Computed values

aqueous [NbO(C3H2O4)(C3H3O4)(H2O)2], distorted pentagonal bipyramidal, singlet, ligand bound by 4 carboxyl O, protonated at carboxyl O; ligand, in any protonation state: malonate by B3LYP-D4/C-PCM with no outer waters -> shortest Nb–ligand bond distance among the carboxyl O donors 2.023 Å, Nb–O(ligand carboxyl) bond length (max.) 2.235 Å, Nb–O(oxido) bond length 1.714 Å, r_min(Nb–O_water) 2.218 Å, longest Nb–OH2 bond length 2.364 Å